{"formula": "ruthenium (0001) surface with an ordered (2×2) oxygen adlayer in hcp hollows at 1/4 monolayer coverage", "case": "tetrakis(dimethylamido)hafnium adsorbed on a full inhibitor layer of (dimethylamino)trimethylsilane (bound by SiMe3(NMe2) → SiC3H9* + C2H6N*; 1.1 per nm²), 1.76 nm² of surface per supercell", "xc": "r2SCAN+rVV10", "remark": "not checked against measurements", "molecular ΔE_ads (negative for binding) [eV]": -1.02}
{"formula": "amorphous SiO2 film surface with an areal OH density of 4.1/nm²", "case": "HfCl4 adsorbed on a full inhibitor layer of benzoic acid (bound by PhCOOH + OH* → C7H5O2* + H2O; 3.4 per nm²), 1.45 nm² of surface per supercell", "xc": "HSE06-D3(BJ)//r2SCAN+rVV10", "remark": "not checked against measurements; one patch of a glass that a learned potential made; the slab has a lower form", "molecular ΔE_ads (negative for binding) [eV]": -1.06}
{"formula": "amorphous HfO2 film surface with an areal OH density of 6.7/nm²", "case": "Hf(NO3)4 adsorbed on a full inhibitor layer of acetic acid (bound by AcOH + OH* → C2H3O2* + H2O; 6.7 per nm²), less one molecule per cell,, 1.19 nm² of surface per supercell", "xc": "HSE06-D3(BJ)//r2SCAN+rVV10", "remark": "not checked against measurements; includes a rearrangement of the surface; one patch of a glass that a learned potential made", "molecular ΔE_ads (negative for binding) [eV]": -1.52}
{"formula": "bare Cu(111) surface", "case": "RuO4 adsorbed on a full inhibitor layer of 1-octanethiol (bound by OctSH → C8H17S* + ½ H2; 6.1 per nm²), less one molecule per cell,, supercell area 1.48 nm², p_gas = 10 Pa", "xc": "transition-state theory on rev-vdW-DF2//r2SCAN+rVV10", "remark": "not checked against measurements; with estimated vibrations", "log10(θ) at adsorption-desorption equilibrium for the intact molecule, 250 °C, reactions ignored": 0.0}